initially pristine α-Al2O3(1-102) after substitution of 2 Cl for each of 1.6 O atoms per nm² (1.22 nm² surface cell) was studied in r²SCAN+rVV10 (remark: a rebuilt layer, which a real surface needn't reach), where its number of severed backbonds in the slab cell equals 3. initially unmodified, bare monoclinic WO3(001) in which 0.9 O per square nanometre have each given way to 2 Cl (1.08 nm² surface cell) was studied in r²SCAN+rVV10, where its number of severed backbonds in the slab cell equals 0. Within r²SCAN+rVV10, AlN(10-10) with NH2 singly capping each uppermost Al and H singly capping each uppermost N, 1.1 NH2 per nm² of which are substituted by Br (0.93 nm² surface cell) is found to have a number of severed backbonds in the slab cell of 0.